Task: estimate the scalar-relativistic r²SCAN result for the He–Cr pair (neutral atoms, isolated) (lowest electronic state found, interaction energy divided by the bare nuclear Coulomb repulsion) (remark: not checked against measurements).
Answer: screening function at an interatomic distance of 2 Å 0.00109, screening function at an interatomic distance of 2.2 Å 0.000774, screening function at an interatomic distance of 2.4 Å 0.000553, screening function at an interatomic distance of 2.6 Å 0.000389 and screening function at an interatomic distance of 2.8 Å 0.000267

Q: What does HSE give for interstitial Zn in 3C-SiC (F-43m) (charge +2)?
A: The Zn–C distance to the 4 nearest C neighbors is 1.94 Å, the radial force constant kr between Zn and each of its 4 nearest C neighbours is 11.4 eV/Å², the Zn–Si distance to the 6 nearest Si neighbors is 2.34 Å and the radial force constant kr between Zn and each of its 6 nearest Si neighbours is 8.2 eV/Å².

Q: What does r²SCAN give for an In atom (bonded to 5 O at 2.04 to 2.21 Å) in low-density a-InGaZnO4 (ρ = 4.75 g/cm³) (defect-free quenched configuration #1) (remark: such values missed their lab check, which had only other elements; a learned potential made the glass)?
A: The ¹¹⁵In quadrupolar coupling constant C_Q is 277 MHz and the electric field gradient asymmetry parameter is 0.42.

Task: estimate the r²SCAN-D4/SMD//B3LYP-D4 result for the attack of H3PO4(aq) that breaks the Si–N bond of Si(NH2)F2-NH2 (a cluster representing silicon nitride) (3 added explicit waters, c(etchant) = 1 mol/L, along the associative path) (remark: this method missed its lab check).
Answer: complexation free energy at 25 °C (reactant complex minus separated reactants) 11.1 kJ/mol, relative Gibbs energy of TS1 (Si-O bond forming and H transfer, 25 °C, separated reactants taken as zero) 12.5 kJ/mol, free-energy difference at 25 °C (first intermediate, an adduct, minus separated reactants) 12.5 kJ/mol, ΔG of the second intermediate vs. separated reactants (adduct, 25 °C) -40.3 kJ/mol, free energy of adduct intermediate IM3 with respect to the isolated reactants at 25 °C -43.0 kJ/mol and ΔG‡ for H transfer via TS3 measured from the separated reactants at 25 °C -33.6 kJ/mol

Task: estimate the optB88-vdW//rev-vdW-DF2 result for Ni(111) with adsorbed CH3CH2CH3 (remark: the same calculation in rev-vdW-DF2 missed its lab check on binding energies).
Answer: Gibbs free energy change on adsorption (harmonic) at 200 °C and 10 Pa 0.62 eV, Gibbs free energy change on adsorption (harmonic) at 300 °C and 10 Pa 0.84 eV and Gibbs free energy change on adsorption (harmonic) at 400 °C and 10 Pa 1.05 eV

Q: What does HSE give for interstitial H near the interface of SiO2 on the polar faces of Al0.25Ga0.75N (4.8 Å into the Al0.25Ga0.75N from interface 2, the N face, (000-1), of Al0.25Ga0.75N against SiO2, bonded to 1 N at charge +1, bonded to 2 Al + 1 Ga at charge -1) (remark: one site in one model)?
A: The net spin moment, q = 0 is 1 Bohr magnetons, the intrinsic atomic orbital charge, H atom, q = 0 is 0.04 e and the Hirshfeld spin population of the most spin-polarized atom, H, charge state 0 is 0.34 Bohr magnetons.

Task: estimate the RPA@PBEsol//r²SCAN+rVV10 result for RuCp2 on bare Ru(0001) (molecular adsorbate, areal density 0.99 nm⁻²) (remark: not checked against measurements; partly dissociated, with a bond stretched by over 18%; at best metastable, as a reacted form is lower in r2SCAN+rVV10).
Answer: Ead (negative values indicate attraction to the surface) -0.95 eV

Q: What does LAK on r²SCAN geometries give for an In atom (bonded to 5 O; 3.78 Å from the defect) at an O vacancy holding one H (charge +1; as H on metal; the missing O was bonded to 3 In and 1 Ga; nearest metals In at 2.2 Å, In at 2.3 Å, Zn at 2.8 Å, In at 2.8 Å and Ga at 3.3 Å) in amorphous In-Ga-Zn oxide (In:Ga:Zn = 4:1:1) (remark: such values missed their lab check, which had only other elements; a learned potential made the glass)?
A: The ¹¹⁵In quadrupolar coupling constant C_Q is -155 MHz.

Task: estimate the transition-state theory on optB88-vdW//r²SCAN+rVV10 result for the reaction HfCp(NMe2)3 → Hf(C5H5)(NMe2)2* + NMe2* (HfCp(NMe2)3 = (cyclopentadienyl)tris(dimethylamido)hafnium) at a full inhibitor layer of trimethoxy(propyl)silane (bound by Si(nPr)(OMe)3 → SiC5H13O2* + CH2O* + ½ H2; 2.0 per nm²) on bare W(110) (1.48 nm² cell, gas at 10 Pa) (remark: not checked against measurements; from a constrained structure, not a true saddle; the inhibitors move aside, over an unknown barrier; with estimated vibrations).
Answer: log k (base 10, k in s⁻¹) for the surface reaction from the adsorbed state at 250 °C -31.4

Q: What does r²SCAN on HSE06 geometries give for interstitial H in β-Si3N4 (P63/m) (charge 0, spin 1/2, about C3h symmetry, nucleus: Si with 4 N at 1.73 to 1.74 Å, 3.96 Å from the atom with the most spin, mean of 6 alike) (remark: this charge is never the stable one; the isotropic part lacks core polarization)?
A: The isotropic part of the ²⁹Si hyperfine tensor is 0.60 MHz and the axial component b of the ²⁹Si hyperfine tensor (A∥ = a + 2b) is -0.21 MHz.

Task: estimate the LAK + Landauer transport result for the contact between hcp Ru(0001) (bottom) and fcc Ir(111) (top) (the lowest in energy of 3 small samples, listed from the bottom up, strained by up to 0.3%, close-packed rows parallel, with about 50% of the atoms exchanged at random between the two interfacial planes) (remark: the same calculation in r2SCAN missed its lab check on sharp joins of pure metals; the mixing is imposed, and needn't be stable).
Answer: specific resistance 0.327 fΩ m², ⟨R⟩ for electrons impinging from the bottom Ru lead 33.6 %, average reflection probability R for electrons incident from the upper Ir side 39.8 % and Landauer conductance per unit area 1.123 ×10¹⁵ S/m²

Task: estimate the transition-state theory on optB88-vdW//r²SCAN+rVV10 result for the reaction MoCl5 → MoCl4* + Cl* at a full inhibitor layer of ethanol (bound by EtOH → C2H5O* + ½ H2; 6.7 per nm²), less one molecule per cell, on bare TiN(100) (1.78 nm² cell, gas at 10 Pa) (remark: not checked against measurements; a product has no bond to the surface, and might desorb; from a constrained structure, not a true saddle; its electronic state is in doubt; the product can fall back, so it assumes a further step that takes 1 s; with estimated vibrations).
Answer: log10 of the net rate per site in s⁻¹ at 250 °C, ignoring competing reactions -3.9, log10 of the net rate per site in s⁻¹ at 400 °C, ignoring competing reactions -2.9 and log10 of the net rate per site in s⁻¹ at 550 °C, ignoring competing reactions -3.2

Task: estimate the RPBE//r²SCAN+rVV10 result for Mo(110) + 14.3 N/nm² (adsorbed on the bare surface) (surface area of 0.84 nm² per cell) (remark: a rebuilt layer, which a real surface needn't reach; r2SCAN+rVV10 missed its lab check on level shifts).
Answer: work function 4.58 eV and change in work function from the unmodified surface 0.20 eV

Task: estimate the r²SCAN+rVV10 result for a shorted capacitor of polar (Pca21) HfO2 (001) between IrAl(110) electrodes (8 cation planes thick, CsCl-type IrAl strained to fit the film, abrupt single-domain model, polarization counted from cubic fluorite, at the interface that the polarization points away from) (remark: not checked against measurements).
Answer: interplanar distance from the film's interfacial cation layer to the nearest electrode plane 2.74 Å, rumpling of the electrode's first atomic plane 0.44 Å, net charge of the nearer electrode half by Bader partitioning, normalised to interface area 3.62 e/nm², average atoms-in-molecules (AIM) charge q(O) of the film's outermost oxygen -1.38 e and maximum height of the film's O atoms above its outermost cation plane 1.43 Å

Q: What does transition-state theory with Eckart tunneling on PBE0-D3(BJ)//ωB97X-D3(BJ) give for the bimolecular gas-phase abstraction step CH3 + WF6 → CH3F + WF5 (remark: not checked against measurements; strong spin-orbit coupling is left out)?
A: The common logarithm of the high-pressure limiting rate coefficient in cm³ molecule⁻¹ s⁻¹ at 100 °C is -19.2, the common logarithm of the high-pressure limiting rate coefficient in cm³ molecule⁻¹ s⁻¹ at 200 °C is -17.5, the common logarithm of the high-pressure limiting rate coefficient in cm³ molecule⁻¹ s⁻¹ at 300 °C is -16.4 and the common logarithm of the high-pressure limiting rate coefficient in cm³ molecule⁻¹ s⁻¹ at 400 °C is -15.6.

Q: What does ωB97X-D3(BJ) give for gaseous SeS2⁺ (doublet, rearranged, cation of: selenium disulfide)?
A: The vibrational zero-point energy is 0.087 eV.